First-principles data

r2SCAN meta-GGA predicts that a Ga atom (neighbours O at 1.84, 1.87 and 1.87 Å; nearest metal Zn at 3.16 Å; 1.81 Å from the defect) with the most spin in its sphere at an O vacancy (charge +1; the missing O was bonded to 1 In, 1 Ga and 2 Zn; nearest metals Ga at 1.8 Å, In at 2.1 Å, Zn at 2.3 Å, Zn at 2.5 Å and In at 3.6 Å) in melt-quenched amorphous InGaZnO$_{4}$ (quench rate 270 K/ps) (remark: a learned potential made the glass; this form is never the stable one in HSE06) has an atomic s spin population ρ$_{s}$ in the PAW sphere of 0.074 electrons, a p-electron spin moment of the atom within its PAW sphere of 0.078 electrons and a n$_{d}$↑ − n$_{d}$↓ in the atom's PAW sphere of 0.011 electrons.